tetragonal Sn4Cu3PdSr2 (P-4m2)
functional: DFT-r2SCAN
spectral reflectance R(λ) at 450 nm: 40 %
spectral reflectance R(λ) at 550 nm: 57 %
spectral reflectance R(λ) at 633 nm: 67 %
spectral reflectance R(λ) at 650 nm: 68 %

trigonal AlAuNiHf (P-3m1)
functional: DFT-r2SCAN
spectral reflectance R(λ) at 450 nm: 44 %
spectral reflectance R(λ) at 550 nm: 44 %
spectral reflectance R(λ) at 633 nm: 44 %
spectral reflectance R(λ) at 650 nm: 44 %